First-principles data

amorphous Si₃N₄ film surface with NH₂ and NH site densities of 4.3 and 4.3 nm⁻², respectively, reaction [C4H10N]H* + Hf(NMe2)4 → [C4H10N]Hf(NMe2)3* + HNMe2 (Hf(NMe2)4 = tetrakis(dimethylamido)hafnium) at a full inhibitor layer of butylamine (bound by BuNH2 → C4H11N*; 1.7 per nm²), simulation cell cross-section 1.16 nm² by r²SCAN+rVV10 (remark: not checked against measurements; its edge-sharing tetrahedra may be unusually reactive; one patch of a glass that a learned potential made; other bonds change too; the slab has a lower form) => ΔEr for forming the adsorbed products from the non-interacting reactants -1.39 eV, overall energy change of reaction from isolated reactants to isolated products -0.96 eV
the (-211) twin boundary in monoclinic HfO2 by DFT (r2SCAN) (remark: not checked against measurements) => separation work with plain, relaxed crystal surfaces as the final state 1.72 J/m^2, work of separation of the perfect crystal along the grain boundary planes 3.17 J/m^2
Sc₂RuSi₂ in #12, r2SCAN-relaxed structure, b < c < a by DFT-PBEsol => resistivity scaling figure of merit ρλ (constant-λ approximation, from orientation-averaged σ) 26.7 ×10⁻¹⁶ Ω m²
W at the Mo(110)/TaN(0001) coincidence interface with N-terminated WC-type TaN, one impurity atom per 1.05 nm², near-coincidence match of 15:14 surface cells, in-plane rotation 0.4°, misfit accommodated by straining TaN 1.4% and -0.7% by DFT (r2SCAN) (remark: not checked against measurements; an idealized interface, with no sites tried inside the TaN) => energy change on moving the solute from a substitutional site in bulk Mo to the most stable segregation site 0.00 eV
Pt in #225, shear plane (001), shear direction [100], remaining stresses zero by DFT-PBEsol (remark: sensitive to the electronic smearing) => shear stress based on instantaneous area at a shear strain γ of 1.4% 0.97 GPa, shear stress based on instantaneous area at a shear strain γ of 3.5% 2.10 GPa, shear stress based on instantaneous area at a shear strain γ of 4.4% 2.36 GPa, shear stress based on instantaneous area at a shear strain γ of 5.2% 2.50 GPa, shear stress based on instantaneous area at a shear strain γ of 5.7% 2.50 GPa, shear stress based on instantaneous area at a shear strain γ of 6.1% 2.50 GPa
amorphous In-Ga-Zn oxide (In:Ga:Zn = 1:3:6), Ga atom (bonded to 5 O; to 4 O without the defect; 2.81 Å from the defect) at interstitial H (charge -1; as a hydroxyl; nearest metals Zn at 2.4 Å, Zn at 2.5 Å, Ga at 2.8 Å, Ga at 2.9 Å and Zn at 2.9 Å) by DFT (r2SCAN) (remark: such values missed their lab check; a learned potential made the glass; it may ionize in a larger cell; metals trap two of the electrons, and in HSE06 such forms are almost never as stable as charge +1) => C_Q(⁷¹Ga) -10.8 MHz, asymmetry parameter η of the electric field gradient tensor 0.62
Ta((CH3)3CN)(N(CH3)2)3 adsorbed on Al-terminated Al3Ta(110) by optB88-vdW//rev-vdW-DF2 (remark: the same calculation in rev-vdW-DF2 missed its lab check) => energy of adsorption (negative = exothermic) -2.70 eV, ΔEf [Ta(s), CH₄(g), NH₃(g), H₂(g) reference] 4.67 eV
the gas-phase reaction IrHF4 → IrF3 + HF by transition-state theory on r²SCAN-D4//PBE0-D3(BJ) (remark: not checked against measurements; the saddle lies below the separated products; spin-orbit coupling is treated only roughly; a ground state's spin is unsure) => log10 of the high-pressure-limit rate constant in s⁻¹ at 200 °C 6.0, log10 of the high-pressure-limit rate constant in s⁻¹ at 300 °C 7.3, log10 of the high-pressure-limit rate constant in s⁻¹ at 400 °C 8.3
R3m InGaZnO₄ with 11.1% of the In atoms replaced by Al (1.4×10²¹ cm⁻³), crystal with separate Ga and Zn layers, neutral dopants in a periodic supercell, undoped r2SCAN lattice parameters, without SOC by LAK on r²SCAN geometries (remark: not checked against measurements) => number of free charge carriers in the host bands per impurity atom 0.00
fluorinated m-ZrO₂(-111) with 18.0 F/nm², reaction Zr* + 4 F* → Zr vacancy + ZrF4(g) at a top Zr atom (originally bonded to already come out onto the surface, 6.4 Å from its site, and has 6 F), after surface restructuring, in a cell of 1.33 nm² by ωB97M-V//r²SCAN+rVV10 (remark: not checked against measurements; the surface has many rebuilt forms, and lower ones may exist; the surface is metastable, as it has a lower form) => desorption energy (E_des) of the etch product 2.53 eV
amorphous oxide of In and Ga in the atomic ratio 1:5, In atom (with a share of the trapped electrons; neighbours O at 2.09, 2.21, 2.27 and 2.51 Å; nearest metal In at 2.77 Å; 4.6 Å from the defect) at interstitial H (charge -1; as a hydroxyl; nearest metals Ga at 2.4 Å, Ga at 2.7 Å, In at 2.7 Å, Ga at 2.9 Å and Ga at 3.6 Å) by HSE06 on r²SCAN geometries (remark: such values missed their lab check, which had only other elements; a learned potential made the glass; metals trap two of the electrons, and in HSE06 such forms are almost never as stable as charge +1; includes a lasting rearrangement of the glass) => C_Q (e²qQ/h) of ¹¹⁵In -405 MHz, asymmetry parameter η of the electric field gradient tensor 0.28
amorphous In-Ga-Zn oxide (In:Ga:Zn = 1:1:2), O atom (bonded to 1 In, 1 Ga and 1 Zn; 3.08 Å from the defect) at interstitial H (charge +1; as a hydroxyl; nearest metals Zn at 2.3 Å, Zn at 2.5 Å, Ga at 2.5 Å, In at 2.9 Å and Ga at 3.0 Å) by LAK on r²SCAN geometries (remark: such values missed their lab check; a learned potential made the glass) => electric quadrupole coupling constant C_Q of the O-17 nucleus 5.65 MHz